{"compound": "amorphous In-Ga oxide (In:Ga = 2:1)", "system": "Ga atom (bonded to 4 O; 3.74 Å from the defect) at interstitial H (charge +1; as a hydroxyl; nearest metals In at 2.6 Å, Ga at 2.6 Å, In at 2.7 Å, In at 2.8 Å and In at 3.5 Å)", "method": "r2SCAN", "remark": "such values missed their lab check; a learned potential made the glass", "nuclear quadrupole coupling constant C_Q of ⁷¹Ga [MHz]": 13.8, "EFG tensor asymmetry": 0.49}
{"compound": "amorphous In-Zn oxide (In:Zn = 2:1)", "system": "O atom (bonded to 1 In and 3 Zn at 1.93 to 2.15 Å), defect-free, quenched sample 3", "method": "LAK on r²SCAN geometries", "remark": "such values missed their lab check; a learned potential made the glass", "¹⁷O NMR quadrupolar coupling parameter C_Q [MHz]": -1.44}